DFT results

- Ce1 Co1 Sb2 (P4/nmm): GAM theoretical band-gap energy 0.00 eV